Calculated properties

Compound; Symmetry; Method; Result
tetragonal KTlBr2; P4/mmm; r²SCAN+rVV10; "average Bader volume of K 22.2 Å^3; average Bader volume of Tl 32.8 Å^3; average Bader volume of Br 43.5 Å^3"
thortveitite-type calcium pyroarsenate; -; r2SCAN; "average Bader volume of Ca 12.4 Å^3; average Bader volume of As 7.5 Å^3; average Bader volume of O 17.0 Å^3"
monoclinic CsRbSiTe2Se; C2/m; r²SCAN+rVV10; "average Bader volume of Cs 41.5 Å^3; average Bader volume of Rb 30.4 Å^3; average Bader volume of Si 13.3 Å^3; average Bader volume of Te 56.0 Å^3; average Bader volume of Se 40.9 Å^3"
monoclinic MgTaF6; C2/m; r2SCAN; "average Bader volume of Mg 4.5 Å^3; average Bader volume of Ta 11.4 Å^3; average Bader volume of F 15.8 Å^3"
rhombohedral BaRh2IrGa4; R-3m; r2SCAN; "average Bader volume of Ba 29.1 Å^3; average Bader volume of Rh 20.6 Å^3; average Bader volume of Ir 18.2 Å^3; average Bader volume of Ga 15.5 Å^3"
trigonal Sr3Fe2NbO9; P-3m1; r²SCAN+U; "average Bader volume of Sr 15.7 Å^3; average Bader volume of Fe 7.0 Å^3; average Bader volume of Nb 8.6 Å^3; average Bader volume of O 12.6 Å^3"
C5H16NO5P; P-1; r²SCAN+rVV10; "average Bader volume of C 8.5 Å^3; average Bader volume of H 4.7 Å^3; average Bader volume of P 2.9 Å^3; average Bader volume of O 16.8 Å^3; average Bader volume of N 7.3 Å^3"
monoclinic RbUO3Br; P21/m; r2SCAN; "average Bader volume of Rb 27.6 Å^3; average Bader volume of U 15.3 Å^3; average Bader volume of O 16.6 Å^3; average Bader volume of Br 40.3 Å^3"
triclinic C16H12O5; P-1; r²SCAN+rVV10; "average Bader volume of C 8.9 Å^3; average Bader volume of H 5.8 Å^3; average Bader volume of O 15.2 Å^3"
hexagonal Sr2LaAu6; P6/mmm; r2SCAN; "average Bader volume of Sr 18.5 Å^3; average Bader volume of La 22.2 Å^3; average Bader volume of Au 27.6 Å^3"
tetragonal Ni2MnGe; P4/mmm; r2SCAN; "average Bader volume of Ni 11.9 Å^3; average Bader volume of Mn 10.3 Å^3; average Bader volume of Ge 14.2 Å^3"
cubic SrMn4F12; Im-3m; r²SCAN+U; "average Bader volume of Sr 15.7 Å^3; average Bader volume of Mn 8.6 Å^3; average Bader volume of F 15.1 Å^3"
CaSiP2; P41212; r2SCAN; "average Bader volume of Ca 14.2 Å^3; average Bader volume of Si 8.6 Å^3; average Bader volume of P 30.9 Å^3"
La8Ga2Sb; C2/m; r2SCAN; "average Bader volume of La 29.7 Å^3; average Bader volume of Ga 31.0 Å^3; average Bader volume of Sb 42.9 Å^3"
trigonal Ta10Ga6C; P-31m; r2SCAN; "average Bader volume of Ta 15.6 Å^3; average Bader volume of Ga 16.8 Å^3; average Bader volume of C 11.8 Å^3"
Ca3Co(SeO3)4; I41/a; r²SCAN+U; "average Bader volume of Ca 12.1 Å^3; average Bader volume of Co 12.1 Å^3; average Bader volume of Se 18.3 Å^3; average Bader volume of O 16.6 Å^3"